rev-vdW-DF2 run on Ge3S2Te4 (space group P3m1), at 3 GPa finished: DOS near E_F (about ±0.2 eV) = 0.621 states/eV per atom
LDA run on TiPt2SSe5 (space group P3m1), +3% biaxial strain in the (0001) plane, other dimensions held (remark: doubtful: the average over energy may be far from the value at the Fermi level itself, and can even change the other way) finished: DOS near E_F (about ±0.2 eV) = 0.256 states/eV per atom
rev-vdW-DF2 run on PdHF6 (space group C2/m) finished: DOS near E_F (about ±0.2 eV) = 0.809 states/eV per atom
r2SCAN run on BiMg5Ga2 (space group I4/mmm), +1.6% biaxial strain in the (001) plane, other dimensions held finished: DOS near E_F (about ±0.2 eV) = 0.380 states/eV per atom, strain energy E_s = 3.466 meV atom⁻¹, average in-plane normal stress (+ tensile, − compressive) = 1.625 GPa
optB88-vdW run on Al5NiAgRh (space group P3m1) finished: DOS near E_F (about ±0.2 eV) = 0.238 states/eV per atom
PBEsol run on Ag2CuAl3 (space group P3m1) (remark: doubtful) finished: DOS near E_F (about ±0.2 eV) = 0.252 states/eV per atom
PBEsol run on InAgSr6 (space group I4/mmm), -0.75% uniaxial strain along [110] finished: DOS near E_F (about ±0.2 eV) = 0.949 states/eV per atom, strain energy E_s = 0.242 meV atom⁻¹, uniaxial stress (tension positive) = -0.187 GPa
LDA run on Al5Pt4Mn (space group P4/mmm) finished: DOS near E_F (about ±0.2 eV) = 0.522 states/eV per atom, spin polarisation near the Fermi level = -16.42 %, largest local magnetic moment (spin contribution) = 1.875 μ_B